Simulation summary

formula; symmetry; observed; method; remark; result
švenekite (CaH4As2O8); -; -; DFT (r2SCAN); -; "∂E_g/∂p 39.4 meV/GPa; calculated band-gap deformation potential dE_g/d ln V -1.65 eV; calculated hydrostatic deformation potential of the lowest direct gap (dE/d ln V) -1.27 eV; bulk modulus (K) 41.9 GPa"
SrZnOS; P63mc; -; DFT (r2SCAN); -; "∂E_g/∂p 50.8 meV/GPa; calculated band-gap deformation potential dE_g/d ln V -3.53 eV; calculated hydrostatic deformation potential of the lowest direct gap (dE/d ln V) -3.53 eV; bulk modulus (K) 69.5 GPa"
CuSO3; C2/m; -; r²SCAN+rVV10; -; "∂E_g/∂p 17.4 meV/GPa; calculated band-gap deformation potential dE_g/d ln V -0.43 eV; calculated hydrostatic deformation potential of the lowest direct gap (dE/d ln V) -0.22 eV; logarithmic volume derivative of the magnetic moment -0.05; bulk modulus (K) 24.5 GPa"
La3CuO2S3; Pnma; -; DFT (r2SCAN); -; "∂E_g/∂p -8.3 meV/GPa; calculated band-gap deformation potential dE_g/d ln V 0.75 eV; calculated hydrostatic deformation potential of the lowest direct gap (dE/d ln V) 0.75 eV; bulk modulus (K) 89.8 GPa"
NaTbSe2; R-3m; -; r²SCAN+rVV10; 4f levels left out; "∂E_g/∂p -53.6 meV/GPa; calculated band-gap deformation potential dE_g/d ln V 2.32 eV; calculated hydrostatic deformation potential of the lowest direct gap (dE/d ln V) 1.33 eV; bulk modulus (K) 43.3 GPa"
YBi3S6; P21/m; -; r²SCAN+rVV10; -; "∂E_g/∂p -11.2 meV/GPa; calculated band-gap deformation potential dE_g/d ln V 0.52 eV; bulk modulus (K) 46.3 GPa"
rutile NiF2; P42/mnm; bulk modulus 119 GPa; r²SCAN+U; -; "∂E_g/∂p 3.8 meV/GPa; calculated band-gap deformation potential dE_g/d ln V -0.47 eV; calculated hydrostatic deformation potential of the lowest direct gap (dE/d ln V) -0.46 eV; logarithmic volume derivative of the magnetic moment 0.05; bulk modulus (K) 124 GPa"
Ba2IrH5; I4mm; -; DFT (r2SCAN); -; "∂E_g/∂p 2.2 meV/GPa; calculated band-gap deformation potential dE_g/d ln V -0.09 eV; calculated hydrostatic deformation potential of the lowest direct gap (dE/d ln V) -0.09 eV; bulk modulus (K) 38.6 GPa"
LiBC2O4F2·2H2O; P21/c; -; r²SCAN+rVV10; -; "∂E_g/∂p -62.8 meV/GPa; calculated band-gap deformation potential dE_g/d ln V 1.25 eV; calculated hydrostatic deformation potential of the lowest direct gap (dE/d ln V) 1.25 eV; bulk modulus (K) 19.9 GPa"
NiS2O6F2; P-3; -; r²SCAN+U+rVV10; -; "∂E_g/∂p 19.8 meV/GPa; calculated band-gap deformation potential dE_g/d ln V -0.49 eV; calculated hydrostatic deformation potential of the lowest direct gap (dE/d ln V) -1.26 eV; logarithmic volume derivative of the magnetic moment -0.01; bulk modulus (K) 24.9 GPa"
Mg2ScCr3S8; R-3m; -; DFT (r2SCAN); -; "∂E_g/∂p 1.7 meV/GPa; calculated band-gap deformation potential dE_g/d ln V -0.14 eV; calculated hydrostatic deformation potential of the lowest direct gap (dE/d ln V) -0.10 eV; logarithmic volume derivative of the magnetic moment 0.36; bulk modulus (K) 83.4 GPa"
BaNbF6; R-3m; -; DFT (r2SCAN); -; "∂E_g/∂p 3.8 meV/GPa; calculated band-gap deformation potential dE_g/d ln V -0.16 eV; calculated hydrostatic deformation potential of the lowest direct gap (dE/d ln V) -0.52 eV; logarithmic volume derivative of the magnetic moment 0.03; bulk modulus (K) 41.7 GPa"
Zn4V2O9; P-3c1; -; DFT (r2SCAN); -; "∂E_g/∂p -1.5 meV/GPa; calculated band-gap deformation potential dE_g/d ln V 0.26 eV; calculated hydrostatic deformation potential of the lowest direct gap (dE/d ln V) 0.26 eV; bulk modulus (K) 173 GPa"
Bi10O12(SeO4)3; C2; -; DFT (r2SCAN); -; "∂E_g/∂p -24.7 meV/GPa; calculated band-gap deformation potential dE_g/d ln V 1.60 eV; calculated hydrostatic deformation potential of the lowest direct gap (dE/d ln V) 1.31 eV; bulk modulus (K) 65.0 GPa"
WO3N2H4; P3221; -; r²SCAN+U+rVV10; -; "∂E_g/∂p -33.0 meV/GPa; calculated band-gap deformation potential dE_g/d ln V 1.26 eV; calculated hydrostatic deformation potential of the lowest direct gap (dE/d ln V) 0.90 eV; bulk modulus (K) 38.2 GPa"
K2PbRh2O6; C2/m; -; DFT (r2SCAN); -; "∂E_g/∂p 33.9 meV/GPa; calculated band-gap deformation potential dE_g/d ln V -2.75 eV; calculated hydrostatic deformation potential of the lowest direct gap (dE/d ln V) -2.71 eV; bulk modulus (K) 80.9 GPa"
MgIn2Te2Se2; C2; -; r²SCAN+rVV10; -; "∂E_g/∂p 29.1 meV/GPa; calculated band-gap deformation potential dE_g/d ln V -0.86 eV; calculated hydrostatic deformation potential of the lowest direct gap (dE/d ln V) -0.86 eV; bulk modulus (K) 29.6 GPa"
ZnScGaO4; R3m; -; DFT (r2SCAN); -; "∂E_g/∂p 22.9 meV/GPa; calculated band-gap deformation potential dE_g/d ln V -4.25 eV; calculated hydrostatic deformation potential of the lowest direct gap (dE/d ln V) -4.29 eV; bulk modulus (K) 186 GPa"
MnSb2F12; P-1; -; r²SCAN+U+rVV10; -; "∂E_g/∂p -80.6 meV/GPa; calculated band-gap deformation potential dE_g/d ln V 2.02 eV; calculated hydrostatic deformation potential of the lowest direct gap (dE/d ln V) 1.99 eV; logarithmic volume derivative of the magnetic moment 0.00; bulk modulus (K) 25.0 GPa"
CaAl2SiN4; Pmn21; -; DFT (r2SCAN); -; "∂E_g/∂p 31.0 meV/GPa; calculated band-gap deformation potential dE_g/d ln V -5.52 eV; calculated hydrostatic deformation potential of the lowest direct gap (dE/d ln V) -5.89 eV; bulk modulus (K) 178 GPa"
Ca3LaP3; P213; -; DFT (r2SCAN); -; "∂E_g/∂p -31.5 meV/GPa; calculated band-gap deformation potential dE_g/d ln V 1.71 eV; calculated hydrostatic deformation potential of the lowest direct gap (dE/d ln V) 1.71 eV; bulk modulus (K) 54.4 GPa"
Zn3Mn9O16; P-4m2; -; r²SCAN+U; -; "∂E_g/∂p -14.1 meV/GPa; calculated band-gap deformation potential dE_g/d ln V 2.12 eV; calculated hydrostatic deformation potential of the lowest direct gap (dE/d ln V) 2.09 eV; logarithmic volume derivative of the magnetic moment 0.20; bulk modulus (K) 150 GPa"
Sc2HfS5; Cmcm; -; DFT (r2SCAN); -; "∂E_g/∂p -81.6 meV/GPa; calculated band-gap deformation potential dE_g/d ln V 5.08 eV; calculated hydrostatic deformation potential of the lowest direct gap (dE/d ln V) 3.00 eV; bulk modulus (K) 62.2 GPa"
C5H5Cs; Pnma; -; r²SCAN+rVV10; -; "∂E_g/∂p -88.6 meV/GPa; calculated band-gap deformation potential dE_g/d ln V 1.12 eV; calculated hydrostatic deformation potential of the lowest direct gap (dE/d ln V) 1.10 eV; bulk modulus (K) 12.6 GPa"
TlAgSnF6; P312; -; DFT (r2SCAN); -; "∂E_g/∂p 29.2 meV/GPa; calculated band-gap deformation potential dE_g/d ln V -0.55 eV; calculated hydrostatic deformation potential of the lowest direct gap (dE/d ln V) -0.80 eV; bulk modulus (K) 18.8 GPa"
C10H6Cd2O10; C2/c; -; r²SCAN+rVV10; -; "∂E_g/∂p -96.3 meV/GPa; calculated band-gap deformation potential dE_g/d ln V 3.35 eV; calculated hydrostatic deformation potential of the lowest direct gap (dE/d ln V) 3.45 eV; bulk modulus (K) 34.8 GPa"
double perovskite Sr2YOsO6; -; -; DFT (r2SCAN); -; "∂E_g/∂p -5.8 meV/GPa; calculated band-gap deformation potential dE_g/d ln V 0.89 eV; calculated hydrostatic deformation potential of the lowest direct gap (dE/d ln V) 0.82 eV; logarithmic volume derivative of the magnetic moment 0.10; bulk modulus (K) 153 GPa"
LaMoO4; I41/a; -; r²SCAN+U; -; "∂E_g/∂p -15.0 meV/GPa; calculated band-gap deformation potential dE_g/d ln V 1.78 eV; calculated hydrostatic deformation potential of the lowest direct gap (dE/d ln V) 1.42 eV; logarithmic volume derivative of the magnetic moment 0.05; bulk modulus (K) 118 GPa"
MnGaO3; Cmcm; -; r²SCAN+U; -; "∂E_g/∂p -4.9 meV/GPa; calculated band-gap deformation potential dE_g/d ln V 0.90 eV; calculated hydrostatic deformation potential of the lowest direct gap (dE/d ln V) 0.90 eV; logarithmic volume derivative of the magnetic moment 0.24; bulk modulus (K) 184 GPa"
CuAs2O4; P42/mbc; -; DFT (r2SCAN); -; "∂E_g/∂p 25.4 meV/GPa; calculated band-gap deformation potential dE_g/d ln V -0.76 eV; logarithmic volume derivative of the magnetic moment 0.04; bulk modulus (K) 29.8 GPa"
talc-1A (Mg3Si4O10(OH)2); -; bulk modulus 35.5 GPa (talc, isothermal, Birch-Murnaghan fit, in situ P-V-T diffraction); r²SCAN+rVV10; -; "∂E_g/∂p 39.0 meV/GPa; calculated band-gap deformation potential dE_g/d ln V -1.68 eV; calculated hydrostatic deformation potential of the lowest direct gap (dE/d ln V) -1.68 eV; bulk modulus (K) 43.0 GPa"
AgV2(PO4)3; R-3c; -; r²SCAN+U; -; "∂E_g/∂p -3.1 meV/GPa; calculated band-gap deformation potential dE_g/d ln V 0.46 eV; calculated hydrostatic deformation potential of the lowest direct gap (dE/d ln V) 0.48 eV; logarithmic volume derivative of the magnetic moment 0.37; bulk modulus (K) 145 GPa"